Simulation summary

We ran transition-state theory on rev-vdW-DF2//r2SCAN+rVV10 on the reaction O-H* + Ru(acac)3 → O-Ru(acac)2* + Hacac (Ru(acac)3 = tris(acetylacetonato)ruthenium) at a full inhibitor layer of acetic acid (bound by AcOH + OH* → C2H3O2* + H2O; 3.4 per nm²) on a-SiO<sub>2</sub> (4.1 OH/nm²) (10 Pa gas pressure, 1.45 nm² cell) (remark: not checked against measurements; an unconfirmed saddle; crowded by its periodic images; one patch of a glass that a learned potential made; the slab has a lower form; with estimated vibrations) and found that its k<sub>B</sub> T² d ln k/dT for the reaction from the adsorbed state at 250 °C is 2.45 eV and its log10 of the forward rate constant from the adsorbed state (s⁻¹) at 250 °C is -13.1.
We ran transition-state theory on rev-vdW-DF2//r2SCAN+rVV10 on the reaction N-H* + Ru(EtCp)(dmpd) → N-Ru(EtCp)* + Hdmpd (Ru(EtCp)(dmpd) = (2,4-dimethylpentadienyl)(ethylcyclopentadienyl)ruthenium) at a full inhibitor layer of butanal (bound by butanal → C4H8O*; 0.9 per nm²) on amorphous Si<sub>3</sub>N<sub>4</sub> with 4.3 NH<sub>2</sub> and 4.3 NH per 100 Å² of surface (10 Pa gas pressure, 1.16 nm² cell) (remark: not checked against measurements; crowded by its periodic images; from a constrained structure, not a true saddle; its edge-sharing tetrahedra may be unusually reactive; one patch of a glass that a learned potential made; the slab has a lower form; with estimated vibrations) and found that its k<sub>B</sub> T² d ln k/dT for the reaction from the adsorbed state at 250 °C is 1.49 eV and its log10 of the forward rate constant from the adsorbed state (s⁻¹) at 250 °C is 0.0.
We ran transition-state theory on HSE06-D3(BJ)//r2SCAN+rVV10 on the reaction O-H* + MoF6 → O-MoF5* + HF at a full inhibitor layer of bis(dimethylamino)dimethylsilane (bound by SiMe2(NMe2)2 + H* → SiC4H12N* + C2H7N; 1.8 per nm²), less one molecule per cell, on a-Al<sub>2</sub>O<sub>3</sub> (7.2 OH/nm²) (10 Pa gas pressure, 1.11 nm² cell) (remark: not checked against measurements; one patch of a glass that a learned potential made; the slab has a lower form; with estimated vibrations) and found that its k<sub>B</sub> T² d ln k/dT for the reaction from the adsorbed state at 400 °C is 0.56 eV, its log10 of the forward rate constant from the adsorbed state (s⁻¹) at 400 °C is 9.0, its log10 of the reverse rate constant in s⁻¹ at 400 °C is 3.1 and its log10 of the fraction of impinging molecules that react at 400 °C is -1.3.
We ran transition-state theory on rev-vdW-DF2//r2SCAN+rVV10 on the reaction O-H* + HfCpCl3 → O-HfCl3* + CpH (HfCpCl3 = trichloro(cyclopentadienyl)hafnium) on a-HfO<sub>2</sub> (6.7 OH/nm²) (10 Pa gas pressure, 1.19 nm² cell) (remark: this method missed its lab check on sticking probabilities; one patch of a glass that a learned potential made) and found that its k<sub>B</sub> T² d ln k/dT for the reaction from the adsorbed state at 250 °C is 0.88 eV, its log10 of the forward rate constant from the adsorbed state (s⁻¹) at 250 °C is 4.9, its log10 of the reverse rate constant in s⁻¹ at 250 °C is 8.8 and its log10 of the fraction of impinging molecules that react at 250 °C is 0.0.
When the reaction MoOF4 → MoF4* + O* at a full inhibitor layer of butanethiol (bound by BuSH → C4H9* + S* + ½ H2; 2.7 per nm²) on bare tungsten(110) (10 Pa gas pressure, 1.48 nm² cell) is calculated with transition-state theory on optB88-vdW//r2SCAN+rVV10 (remark: not checked against measurements; an unconfirmed saddle; the inhibitors move aside, over an unknown barrier; with estimated vibrations), the k<sub>B</sub> T² d ln k/dT for the reaction from the adsorbed state at 400 °C is 0.73 eV, the log10 of the forward rate constant from the adsorbed state (s⁻¹) at 400 °C is 7.8, the log10 of the reverse rate constant in s⁻¹ at 400 °C is 9.9 and the log10 of the site-normalised forward rate (s⁻¹) at 400 °C, reverse step neglected is 4.2.
We ran transition-state theory on rev-vdW-DF2//r2SCAN+rVV10 on the reaction Hf(OtBu)4 → C16H35HfO4* + H* (by C-H scission; Hf(OtBu)4 = tetrakis(tert-butoxo)hafnium) at a full inhibitor layer of trimethoxy(propyl)silane (bound by Si(nPr)(OMe)3 → SiC6H15O3* + ½ H2; 1.9 per nm²), less one molecule per cell, on bare ruthenium(0001) (10 Pa gas pressure, 1.57 nm² cell) (remark: not checked against measurements; with estimated vibrations) and found that its k<sub>B</sub> T² d ln k/dT for the reaction from the adsorbed state at 250 °C is 0.49 eV, its log10 of the forward rate constant from the adsorbed state (s⁻¹) at 250 °C is 6.6, its log10 of the reverse rate constant in s⁻¹ at 250 °C is 4.4 and its log10 of the fraction of impinging molecules that react at 250 °C is -5.6.